{"formula": "Cu2CaGeS4", "sg": "I-42m, #121", "xc": "r²SCAN", "distance to the next valence band [eV]": 0.23}
{"formula": "C24H14N2", "sg": "P21, #4", "xc": "r2SCAN+rVV10 shifted to the HSE06 gap", "refractive index at 589 nm (at 28° from c)": 1.87, "refractive index at 589 nm (along b)": 2.14, "refractive index at 589 nm (at 30° from a)": 2.32}